Compound; Symmetry; Theory; Remark; Result
Mn₄BeSe₂Te₃; Cm; PBEsol; not the ground state; theoretical band gap 0.00 eV
Ga₂Ta₃B₂; Immm; HSE12; doubtful: the cell and its end members may not have kept one structure; energy of mixing from Ta3B4 and Ta3Ga4 in the Immm structure 225.2 meV/atom